When CdZnS₂ (Pmc2₁, orthorhombic) is calculated with HSE06 hybrid DFT, the calculated smallest direct gap is 2.643 eV.
When AlPS4 (I-4) (-3% biaxial strain in the (001) plane) is calculated with HSE06 hybrid DFT, the calculated smallest direct gap is 3.842 eV.
When Ga₃BP₄ (P-4m2, tetragonal) is calculated with r²SCAN0, the calculated smallest direct gap is 2.211 eV.
We ran revTPSS on GeSi₃ (P-4m2, tetragonal) (at 6 GPa) (remark: doubtful: the gap is so narrow that the bands may be crossed or inverted) and found that its calculated smallest direct gap is 0.412 eV.
We ran PBEsol+D3(BJ) on ZnTe (+1.6% uniaxial strain along [111]) and found that its calculated smallest direct gap is 1.349 eV. As measured, unstrained ZnTe (zinc blende, F-43m) has a band gap of 2.25 eV.
When LaLuO3 (Pnma) (+2% biaxial strain in the (001) plane, other dimensions held) is calculated with HSE06 hybrid DFT, the calculated smallest direct gap is 6.163 eV. Measurements on unstrained LaLuO3 (perovskite, Pnma) find an optical gap of 5.6 eV.
When Ga₃Al₃TeSe₂S₃ (P31m, trigonal) (+1% biaxial strain in the (0001) plane) is calculated with r²SCAN+rVV10, the calculated smallest direct gap is 1.850 eV.
When C₅Sb₄ (R3c, rhombohedral) is calculated with HSE06+D3(BJ), the calculated smallest direct gap is 0.488 eV.
When NbGaCl₆ (R-3, rhombohedral) is calculated with DD-RSH-CAM, the calculated smallest direct gap is 2.543 eV.
We ran HISS on BeZn₂CdSe₄ (P-42m, tetragonal) and found that its calculated smallest direct gap is 2.885 eV.
When LiAgCdSiSe3Te (P1) is calculated with HSE06 hybrid DFT, the calculated smallest direct gap is 1.945 eV.
When In₂O₃ (Pbcn, orthorhombic) is calculated with evGW0@PBEsol, the calculated smallest direct gap is 1.919 eV. Measurements on In2O3 (Ia-3) find a band gap of 2.6 eV.
We ran PBEsol+D3(BJ) on MgCdO₂ (R-3m, rhombohedral) and found that its calculated smallest direct gap is 1.948 eV.
When chalcopyrite CuAlTe₂ is calculated with r2SCAN meta-GGA, the calculated smallest direct gap is 1.652 eV. Experimentally, it has a band gap of 2.06 eV (chalcopyrite, 300 K).
We ran RS-DDH on K₂TiTeO₆ (Fm-3m, cubic) and found that its calculated smallest direct gap is 3.387 eV.
We ran HSE06 hybrid DFT on SrCdO2 (R-3m) and found that its calculated smallest direct gap is 3.542 eV.